Computed values

gaseous Ni(CO)3(N2) (name: tricarbonyl(dinitrogen)nickel) was studied in G0W0@ωB97X-D3(BJ)//ωB97X-D3(BJ) (remark: not checked against measurements), where its binding energy of occupied level 7, counted from the highest, with levels of like energy grouped equals 16.6 eV, its binding energy of occupied level 8, counted from the highest, with levels of like energy grouped equals 17.0 eV, its binding energy of occupied level 9, counted from the highest, with levels of like energy grouped equals 19.1 eV, its binding energy of occupied level 10, counted from the highest, with levels of like energy grouped equals 19.8 eV, its binding energy of occupied level 11, counted from the highest, with levels of like energy grouped equals 35.1 eV and its binding energy of occupied level 12, counted from the highest, with levels of like energy grouped equals 35.2 eV.
the reaction HfF4(g) + 2 Si2H6(g) → HfSi2(s) + 2 SiF2(g) + 6 H2(g) was studied in rev-vdW-DF2 (remark: this method missed its lab check, putting depositions too far uphill), where its ΔE_elec of reaction equals 1.85 eV, its reaction free energy at 200 °C with each gas at 1 bar equals -1.05 eV, its reaction free energy at 300 °C with each gas at 1 bar equals -1.60 eV and its reaction free energy at 400 °C with each gas at 1 bar equals -2.15 eV.
the gas-phase protolysis Nb(CH3)3Cl2 + HI → Nb(CH3)3ClI + HCl was studied in transition-state theory with Eckart tunneling on CCSD(T)//ωB97X-D3(BJ) (remark: the same calculation in ωB97M-V missed its lab check on rates; its basis overbinds saddles with such heavy atoms, so the barrier is probably too low), where its log₁₀ of the rate coefficient in cm³ molecule⁻¹ s⁻¹ at 100 °C in the high-pressure limit equals -21.3, its log₁₀ of the rate coefficient in cm³ molecule⁻¹ s⁻¹ at 200 °C in the high-pressure limit equals -19.6, its log₁₀ of the rate coefficient in cm³ molecule⁻¹ s⁻¹ at 300 °C in the high-pressure limit equals -18.5 and its log₁₀ of the rate coefficient in cm³ molecule⁻¹ s⁻¹ at 400 °C in the high-pressure limit equals -17.7.
Within DD-r2SCAN, Mg on Al's site next to Zr on Al's site in alpha-Al2O3 (R-3c) (in its lowest form at each charge) (remark: not checked against measurements) is found to have an Ω_rel at q = 0 of 14.3 Å^3, a strain derivative of the formation energy in charge state 0 under tensile biaxial strain in the (001) plane of -423 meV/%, a lowest slope of formation energy vs. tensile strain among defect orientations, uniaxial stress along [100], charge 0 of -160 meV/% and a highest slope of formation energy vs. tensile strain among defect orientations, uniaxial stress along [100], charge 0 of -138 meV/%.
Within r2SCAN on HSE06 geometries, the complex formed by a Nb atom occupying a Hf lattice site and a La atom occupying a Hf lattice site (Nb_Hf–La_Hf) in monoclinic HfO2 (charge -1, spin 1/2, about C1 symmetry, nucleus: O with 3 Hf at 2.07 to 2.32 Å, 1 Nb at 2.27 Å and 1 O at 2.37 Å, 2.27 Å from the atom with the most spin) (remark: in a test radical the isotropic part was over 25% off the all-electron value) is found to have a ¹⁷O isotropic hyperfine coupling constant of -2.83 MHz and an electron–nuclear dipolar coupling constant T for ¹⁷O (A∥ = A_iso + 2T) of -2.99 MHz.
the reaction TiCpCl3* → Ti(cyclo[CCHCHCHCH])Cl3* + H* on Si-terminated C54-TiSi2(111) precovered with 17.6 Ti per nm² (1.36 nm² cell) was studied in optB88-vdW//rev-vdW-DF2 (remark: the same calculation in rev-vdW-DF2 missed its lab check on clean surfaces' barriers; the program warned about an electronic state; an adsorbed state may be short-lived; it may split as it lands; only an estimate, as no saddle converged; further bonds break past the saddle), where its transition-state energy relative to the adsorbed reactant equals 0.53 eV.
The etch step CH3F(g) → CH3 (on 1 Ru) + F (on 1 Ru) (CH3F breaking its C-F bond) on pristine RuO2(110) surface (1.18 nm² cell) was studied in RPBE//r2SCAN+rVV10 (remark: not checked against measurements; its electronic state is in doubt; r2SCAN+rVV10's magnetism here may be an artefact), where its intrinsic activation energy (relative to the adsorbed reactant) equals 1.42 eV, its transition-state energy relative to the separated reactants equals 1.31 eV and its activation energy of the reverse reaction equals 1.32 eV.
Within HSE06 ΔSCF on r2SCAN+rVV10 geometries, a C atom (in C2H6In; bonded to 3 H and In; one of 2 alike) of the adsorbed product of the step InMe3 → InMe2* + Me* on adsorbate-free wurtzite-type ZnO(10-10) (coverage 0.75 per nm²) (remark: its lab check passed, but had no case like this; the product may have lower forms) is found to have a BE(C 1s) relative to E_vac of the surface prior to adsorption (single-line experimental calibration) of 289.09 eV.
A gain peak (mostly the C-H stretch of CH3 bonded to C; the lower in wavenumber of 2 such) in the infrared difference spectrum (after less before, reacting groups only, field normal to the surface, 20 cm-1 line width) of the step SiH3(NiPr2) → SiH3* + NiPr2* on clean Ru(0001) surface (1.0 nm² cell) was studied in r2SCAN+rVV10 (remark: not checked against measurements; the product may have lower forms), where its ΔIIR gained per cell (equal-height single line) equals 10 km/mol.
the transition state of the gas-phase protolysis Al(CH3CH(CH3)O)(CH3)Cl + HCl → Al(CH3CH(CH3)O)Cl2 + CH4 (singlet path) was studied in ωB97X-D3(BJ), where its imaginary frequency ν‡ (absolute value) equals 820 cm^-1 and its total Hirshfeld charge of the reactant 1 fragment equals -0.07 e.
the reaction Al(CH3)3* → Al(CH3)2* + CH3* on Al/Co-terminated CoAl(110) precovered with 3.3 PF3 per nm² (0.91 nm² cell) was studied in optB88-vdW//rev-vdW-DF2 (remark: the same calculation in rev-vdW-DF2 missed its lab check on clean surfaces' barriers; it may split as it lands; no saddle, as the path falls straight to the products; DFT didn't follow the whole path), where its proposed-path barrier height above the adsorbed initial state equals 0.10 eV.
The complex formed by a N atom occupying an O lattice site and a Fe atom occupying a Ga lattice site (N_O–Fe_Ga) in monoclinic Ga2O3 (charge +1, spin 5/2, on the Ga site with 6 O at a mean 2.00 Å and the O site with 3 Ga at a mean 1.87 Å, about Cs symmetry, nucleus: Ga with 3 O at 1.83 to 1.86 Å and 1 N at 1.96 Å, 3.39 Å from the atom with the most spin, mean of 2 alike) was studied in hybrid DFT (HSE06), where its CQ(⁶⁹Ga) equals -21.1 MHz, its quadrupole asymmetry parameter equals 0.87, its spin density integrated over the atom's Voronoi cell equals 0.004 electrons, its atomic s spin population ρs (PAW sphere) equals 0.001 electrons, its p-orbital spin population in the atom's PAW sphere equals 0.002 electrons and its d-projected spin magnetization within the atom's PAW sphere equals 0.001 electrons.